Computed values

crystal	space group	system	functional	result
TiCoPtAl	I-4m2	Nb substituting for Ti, 1 in 8	DFT-r2SCAN	density of states within about 0.4 eV of the Fermi energy 0.590 states/eV per atom
L12 Ni3In	-	substitutional copper on the indium site (CuIn), 1 in 8	DFT-HSE06	density of states within about 0.4 eV of the Fermi energy 0.362 states/eV per atom; spin polarization ratio near the Fermi energy -23.64 %; M_tot per cell 11.68 μ_B; largest atomic spin magnetic moment 0.640 μ_B